DFT results

DFT-PBEsol predicts that Cu3Sn [Pmmn] (D0a structure, axes b < c < a, in shear on (010) along [001], other stresses relaxed) (remark: not checked against measurements) has an engineering shear strain γ_m corresponding to the stress maximum of 12.2 %.
DFT-PBEsol predicts that iridium(IV) oxide [P4₂/mnm, #136] (rutile-type, [010] shear of (001) planes, otherwise stress-free) (remark: not checked against measurements) has an engineering shear strain γ_m corresponding to the stress maximum of 35 %.
DFT (r2SCAN) predicts that platinum dialuminide [Fm3̄m, #225] (fluorite, sheared on the (110) plane in the [11̄0] direction, all other stresses relaxed to zero) (remark: not checked against measurements; in r2SCAN an instability sets in before the peak; the crystal gives way abruptly) has an engineering shear strain γ_m corresponding to the stress maximum of 42.9 %.
DFT-PBEsol predicts that MoSi2 [P6222] (C40 structure, in shear on (11-21) along [1-100], other stresses relaxed) (remark: not checked against measurements; treated as a metal, though r2SCAN gives it a small gap) has an engineering shear strain γ_m corresponding to the stress maximum of 21 %.
DFT-PBEsol predicts that wolfram [Pm3̄n, #223] (A15 structure, (011)[100] shear, all other stress components relaxed) (remark: not checked against measurements) has an engineering shear strain γ_m corresponding to the stress maximum of 24.5 %.
optB88-vdW gives stannic sulfide [P3̄m1, #164] (1T, (0001)[11̄00] shear deformation, relaxed-stress conditions for all other components) (remark: not checked against measurements; the indices depend on the axes' setting, which may be turned 180° about c from the usual one) an engineering shear strain γ_m corresponding to the stress maximum of 8.8 %.
RPBE predicts that NbN [Fm-3m] (in shear on (111) along [-1-12], other stresses relaxed) (remark: not checked against measurements; in r2SCAN the structure is unstable, or nearly so, even before it's strained; earlier instabilities weren't tested) has an engineering shear strain γ_m corresponding to the stress maximum of 28 %.